| formula | space group | system | functional | remark | spin density integrated over the atom's Voronoi cell [electrons] |
|---|---|---|---|---|---|
| diamond cubic Si | Fd-3m | Ga on Si's site next to Zn on Si's site, charge 0, spin 1/2, about Cs symmetry, nucleus: Si with 4 Si at 2.35 to 2.36 Å, 2.35 Å from the atom with the most spin, mean of 2 alike | DD-PBE0 on HSE06 geometries | probably depends on the cell's size | 0.026 |